DFT results

Q: What does r2SCAN+rVV10 give for BaSrPdBi (F-43m)?
A: The V/N is 32 Å³ per atom.

Task: estimate the r2SCAN result for LaCo2As2 (I4/mmm) (no spin).
Answer: ΔHf -0.7 eV per atom